First-principles data

| Formula | Symmetry | Method | Energy of formation [eV/atom] |
|---|---|---|---|
| orthorhombic CuCd₃AlTe₅ | C222₁, #20 | r2SCAN+rVV10 | -0.46 |
| rhombohedral Ca₂Mg₂N | R3̄m, #166 | vdW-DF3-opt2 | -0.53 |